[TM] CsLiCdSe2 (I-4m2): volume = 27.6 Å³/atom
[MACE-MPA-0 (machine-learned potential)] Sc2HfN3 (Immm): volume = 11.4 Å³/atom
[GGA-PBEsol] BaYCu2Ge2 (P-3m1): volume = 21.4 Å³/atom
[BEEF-vdW] SiSSe (P2_1/c): theoretical band gap = 2.92 eV
[r²SCAN-L] Al4Sb3Se (Pmm2): density of states within about 0.2 eV of the Fermi level = 0.266 states/eV per atom
[HISS] MgV2Rh3 (P4/mmm): theoretical band gap = 0.00 eV
[HSE] Sc3MnPb2 (P-3m1): density of states within about 0.4 eV of the Fermi level = 0.522 states/eV per atom, spin polarisation near the Fermi level = -46.68 %, highest zone-centre vibration of the computed cell = 202.8 cm⁻¹, largest spin moment on one atom = 4.448 μB
[HSE] In4Au4BiSb3 (P-43m): lowest optical phonon at the zone centre (negative if imaginary) = 34.26 cm⁻¹
[r²SCAN] VRu2 (Immm), on the lattice of VNi2: lowest optical phonon at the zone centre (negative if imaginary) = 141.8 cm⁻¹
[GGA-PBEsol] Mo2VC (P6_3/mmc): volume = 12.8 Å³/atom
[r²SCAN0] ordered Sn0.5Ge0.5O2 (I-4m2), +2% biaxial (001) strain at constant perpendicular cell length: theoretical band gap = 3.97 eV
[HSE] KZnAuSe2 (Cmme): theoretical band gap = 2.31 eV
[WC] L12 TaRh3: density of states within about 0.2 eV of the Fermi level = 0.530 states/eV per atom, mean Fermi velocity = 5.324 10⁵ m/s
[PET-OMat-S (machine-learned potential)] Hf2SiN (Immm): energy of formation = -0.47 eV/atom
[r²SCAN] ScInAl2N4 (P-4m2): mean electron mass = 0.29 m_e
[GGA-PBEsol] CaLaGaSi (Amm2) (remark: without LO-TO splitting): top optical phonon = 288 cm-1